Simulation summary

H diffusion along the Σ11 (113)[1-10] symmetric tilt grain boundary in fcc Ag by r²SCAN (remark: this method missed its lab check) => segregation energy relative to the most stable site in bulk Ag (negative = favourable) -0.08 eV